Calculated properties

r2SCAN on r2SCAN+rVV10 geometries run on bare β-Si3N4(0001), Br atom (bonded to Si of the surface) of reacted HBr (split into Br (on Si) and H (on N)), coverage 0.67 per nm² (remark: the surface is metastable, as it has a lower form; other products may be lower) finished: ground-state q_Bader(Br) = -0.69 e, Br Bader charge (core-hole state, incl. hole charge) = 0.07 e, extra electrons in the adsorbate's Bader volumes with the core hole relative to the ground state (overestimate of charge transfer) = 0.25
r2SCAN on r2SCAN+rVV10 geometries run on clean Ru(0001), Br atom (bonded to Hf, and to Ru of the surface; one of 2 alike) of intact adsorbed HfBr4, areal coverage of 0.99 per square nanometer finished: ground-state q_Bader(Br) = -0.56 e, Br Bader charge (core-hole state, incl. hole charge) = -0.01 e, extra electrons in the adsorbate's Bader volumes with the core hole relative to the ground state (overestimate of charge transfer) = 0.66, range (max − min) of Br 3d5/2 shifts over like atoms in the initial-state approximation = 0.07 eV